First-principles data

crystal & system & method & remark & backward barrier from the adsorbed products [eV] & energetic span δE, max(E$_{j}$ − E$_{i}$) with state j after state i, desorption included [eV] \\
\hline
α-cristobalite SiO$_{2}$(101) with 4.9 single Si-OH groups per nm² & reaction O-WCl4* + N2H4 → O-WCl3(NHNH2)* + HCl (co-reactant's ligand exchange; following O-H* + WCl5 → O-WCl4* + HCl; the grafted W is bonded to one O and one OH of the surface), surface cell area 1.63 nm² & rev-vdW-DF2//r2SCAN+rVV10 & r2SCAN+rVV10 missed its lab check on barriers; other bonds change too; the saddle may be that of another motion & 0.25 & 1.68 \\